{"formula": "Al1 Cu1 Ti2", "sg": "P4/mmm, No. 123", "xc": "DFT-PBE", "V/N [Å^3/atom]": 15.2}